First-principles data

| formula | symmetry | case | functional | remark | result |
|---|---|---|---|---|---|
| RuFe3Si4 | No. 229 | - | r²SCAN | - | transverse speed of sound in a polycrystal 4.084 km/s; elastic Debye temperature 614.0 K |
| AlFe2La2SiC | No. 8 | - | PET-OMat-S (machine-learned potential) | - | volume 18.4 Å³/atom |
| SnAlNaTe2Se2 | No. 5 | - | MS1 | - | energy of mixing from NaAlSnSe4 and NaAlSnTe4 in the I-4 structure 0.778 meV/atom |
| Lu2OSeF2 | No. 166 | ε_biax = -2% in the (11-20) plane | r²SCAN | - | lattice constant c 40.92 Å; density 9.281 g/cm³; mean distance to the nearest neighbour 2.300 Å; shortest distance from F to its first shell of neighbours 2.195 Å; longest distance from F to its first shell of neighbours 2.499 Å; strain normal to the (11-20) plane 1.672 % |
| Sc4S | No. 166 | at a pressure of 2 GPa | HSE06 | - | calculated band gap 0.00 eV |
| PtHfSr2O6 | No. 12 | (001) plane strained biaxially by +3%, remaining dimensions unchanged | SOGGA11-X | - | calculated band gap 5.57 eV |
| Ni2Nb | No. 71 | in the NbPt2 lattice | PBEsol | - | density of states within about 0.2 eV of the Fermi level 0.944 states/eV per atom; mean Fermi velocity 3.541 10⁵ m/s |
| CdZn2MgSTe3 | No. 6 | - | r²SCAN | - | volume 28.8 Å³/atom |
| ScBC | No. 194 | - | HSE06 | - | calculated band gap 0.00 eV |
| Al2ZnCdLa | No. 119 | - | HSE06 | - | density of states within about 0.2 eV of the Fermi level 0.215 states/eV per atom |
| MoCr2Nb2Ta | No. 65 | ε_biax = +2.4% in the (010) plane | PBEsol | without LO-TO splitting | highest zone-center phonon frequency 247 cm-1 |
| GaSn2La3 | No. 164 | - | LDA | - | formation energy -0.62 eV/atom |
| Cd2Hg2SeS2Te | Pm | +2% uniaxial strain along [010] | Stillinger-Weber (force field) | - | lowest optical phonon at the zone centre (negative if imaginary) 51.95 cm⁻¹ |
| MoWSn2S8 | No. 156 | - | rVV10 | - | formation energy -0.47 eV/atom |
| SnMoS4 | No. 82 | - | r²SCAN | - | density 3.289 g/cm³; mean distance to the nearest neighbour 2.279 Å; lattice constant a 5.640 Å; lattice constant c 10.89 Å; mean distance from the Mo site to its 4 nearest neighbours 2.209 Å |
| Pb5SnS2Se4 | No. 12 | - | r²SCAN | - | calculated band gap 0.44 eV |
| Zn2Sn2Se3Te | No. 8 | - | PET-OMAD-S (machine-learned potential) | - | volume 27.1 Å³/atom |
| Bi2Ba2O2Te2S | No. 12 | - | HSE06 | - | formation energy -1.52 eV/atom |
| OsMn2Si | No. 216 | - | PBEsol | not the ground state | elastic constant C12 205.9 GPa; elastic constant C44 166.3 GPa; largest spin moment on one atom 2.402 μB; Poisson's ratio (Hill average) 0.286; longitudinal speed of sound in a polycrystal 6.292 km/s; transverse speed of sound in a polycrystal 3.445 km/s |
| ordered Hf0.75Ti0.25O2 | No. 12 | - | evGW@r2SCAN | - | calculated smallest direct gap 5.319 eV |
| ZrGeO4 | No. 141 | - | LAK | - | calculated band gap 5.26 eV |
| CaZrPt2Sn | I-4m2 | - | PET-OMat-S (machine-learned potential) | - | volume 22.6 Å³/atom |
| CuBaPF | No. 129 | - | HISS | - | bulk modulus 66 GPa |
| Zn4Au5Ag | No. 12 | - | PBEsol | doubtful: the cell and its end members may not have kept one structure | energy of mixing from Au3Zn2 and Ag3Zn2 in the Immm structure 0.565 meV/atom |
| AlTe | C2/m | - | r2SCAN+D3(BJ) | - | calculated band gap 1.20 eV |
| Ag4In3SnSb4 | Pm | - | PET-OMAD-S (machine-learned potential) | - | bulk modulus 68 GPa |
| AlCuZr | No. 194 | in the TiCuAl lattice | PBEsol | - | phonon-limited resistivity at 300 K 35.3 μΩ cm |
| ScCsGeBr3Cl3 | No. 1 | - | r²SCAN | - | formation energy -1.79 eV/atom |
| orthorhombic ZnSiN2 | No. 33 | sheared by +1.8% between the [001] and [100] axes | MS1 | doubtful: the cell may not be fully relaxed | calculated band gap 3.59 eV |
| In5Br3I2 | C2/m | - | r2SCAN+SOC | doubtful: it includes the strain energy of another functional's geometry | formation energy -0.72 eV/atom |
| TiAu2Cs2S4 | No. 21 | - | PET-MAD-S 1.6 (machine-learned potential) | - | elastic Debye temperature 200.0 K |
| CdZnMgS3 | No. 1 | - | MACE-MPA-0 (machine-learned potential) | - | shear modulus (Hill average) 21.65 GPa; Young's modulus (Hill average) 57.82 GPa; Poisson's ratio (Hill average) 0.335; longitudinal speed of sound in a polycrystal 4.938 km/s; transverse speed of sound in a polycrystal 2.458 km/s; elastic Debye temperature 288.6 K |